Simulation summary

- Mn3GaN (manganese gallium nitride) in Pm-3m: HSE06 magnetic moment 1.93 μB/atom
- Fe2RhCo in P4/mmm, +2.25% shear strain between [100] and [001]: PBE magnetic moment 2.14 μB/atom
- ScCd3MnO6 in R-3c: PBE+U magnetic moment 0.36 μB/atom
- TaFe2Al in Fm-3m, on the lattice of CrFe2Al: WC magnetic moment 0.00 μB/atom
- FePdB2 in Amm2: PW91 magnetic moment 0.36 μB/atom
- MoVS3Se in P3m1, [1-100] axis strained uniaxially by +0.75%: vdW-DF2 magnetic moment 0.14 μB/atom
- CrPtTe4 in P2/m: HSE06 magnetic moment 0.47 μB/atom
- Fe2O3 (diiron trioxide) in R-3c, +2% uniaxial deformation along [11-20], cell otherwise fixed: PBE magnetic moment 0.40 μB/atom; vs measured: unstrained Fe2O3 (α (hematite), R-3c): saturation moment per atom = 0.002 μB (in a saturating field, along perpendicular to [111], weak ferromagnetic moment of canted antiferromagnet)
- LiNiO2 (lithium nickel dioxide) in C2/m, +4.5% biaxial strain parallel to (100): r2SCAN magnetic moment 0.25 μB/atom
- PdMn2 in P-3m1: PBE (remark: not the ground state) magnetic moment 2.49 μB/atom
- Ca3Mn2O8 in R-3m: PBEsol magnetic moment 0.31 μB/atom
- ZnCdCuO3 in P4mm: rev-vdW-DF2 magnetic moment 0.03 μB/atom
- Rb2Fe2Nb4O13 in C2/m: PBE+U magnetic moment 0.38 μB/atom
- CoNiCu2 in Imm2, [001] axis strained uniaxially by +1.5%: PBE magnetic moment 0.49 μB/atom
- Ni5Pd3 in I4/mmm, +0.5% biaxial strain parallel to (001): PBE magnetic moment 0.59 μB/atom
- HgMn3Te4 in P-3m1, ferromagnetic (10-10) sheets with alternating magnetization: PBE magnetic moment 0.00 μB/atom
- NiAs-type manganese monoselenide: PBE+U magnetic moment 0.00 μB/atom
- La3FeAl2O9 in P4/mmm, under 4 GPa: LDA (remark: doubtful: the k-mesh, or the interpolation on it, may be too coarse) magnetic moment 0.17 μB/atom
- FeCoMnNi in Pmmm, +2% uniaxial strain along [100]: PBE magnetic moment 1.08 μB/atom; vs measured: unstrained FeCoMnNi (fcc, Fm-3m): saturation moment per atom = 0.19 μB (as-cast, not at 0 K)
- MnFe2Ni9 in P-3m1, -0.75% biaxial strain parallel to (0001): WC magnetic moment 1.18 μB/atom
- MnS2 (manganese disulphide) in Pnnm: PBE magnetic moment 0.00 μB/atom
- Sc2CuS3Se in P-6m2, [11-20] axis strained uniaxially by -1.5%: PBE+D3(BJ) magnetic moment 0.05 μB/atom
- Mn2Co5Ni in P4/mmm: PBEsol (remark: doubtful) magnetic moment 0.35 μB/atom
- isoferroplatinum (FePt3): AM05 (remark: not the ground state) magnetic moment 1.07 μB/atom; vs measured: FePt3 (disordered fcc, Fm-3m): saturation moment per atom = 1 μB (disordered by cold working, low temperature)